Calculated properties

Fe$_2$Ac$_2$GeSi$_3$ [Amm2] was studied in r2SCAN, where its total magnetic moment per atom equals 0.0 μB/atom. Within r2SCAN, Cr7Ge [Pmma] is found to have a mass per unit volume of 6.93 g cm⁻³, a formation energy ΔE$_{cp}$ relative to the most competing phases of 18 meV atom⁻¹, a cohesive energy of 3.52 eV per atom and a Fermi-level density of states of 0.35 per eV per atom. Within r2SCAN, HfFeMnN$_3$ [C2/m] is found to have a total magnetic moment per atom of 0.0 μB/atom. Within r2SCAN, Ta2MoFe6 [P-6m2] is found to have a bulk modulus B of 195 GPa. Within r2SCAN, Al$_6$Ir$_7$Mn$_3$(201) [P4mm] is found to have a specific surface energy of 2.2 J m-2. Within r2SCAN+rVV10 fit to orders, Monte Carlo, CrSeI [Pmmn] is found to have a magnetic ordering temperature T$_{ord}$ (total-energy mapping method) of 227 K. tungstenite (tungsten disulfide) [P6$_3$/mmc] was studied in DD-r2SCANH with spin-orbit coupling, where its calculated bandgap energy equals 1.5 eV. In the lab, it shows a band gap of 1.35 eV (indirect, bulk). Within r2SCAN, ZnNiP$_2$(001) [Cmcm] (without spin polarization) is found to have a specific surface energy of 0.7 J m-2.